Computed values

Formula	Symmetry	Case	Functional	Remark	Formation energy E$_{f}$ [eV]
Ag$_{6}$Cu$_{5}$Al	Amm2	neutral O$_{\mathrm{i}}$ center, 36-atom supercell, elemental reference states	DFT-LDA	doubtful: it includes the strain energy of another functional's geometry	-3.2